Simulation summary

Calculations on the recoil ejection of GeH from the surface of H-passivated 2×1 Ge(100) surface with each dimer atom capped by a single H (group recoil of GeH at polar 25° from the outward normal, random open azimuth, Ge of the group 1.45 Å below the topmost atom with 3 bonds to surface Ge atoms, 1.28 nm² slab cell, 0 K) with DFT (r2SCAN) (remark: Bader's method divides the host's own bonds unreliably) yield a Bader charge of the kicked Ge (before the kick) of 0.28 e and a mean Bader charge of the Ge bonded to it (before the kick) of 0.09 e.